Simulation summary

Mg6STe5 (Pm) by r2SCAN+D3(BJ) (remark: doubtful: it includes the strain energy of another functional's geometry) → energy of mixing from MgS and MgTe in the R3m structure 26.97 meV/atom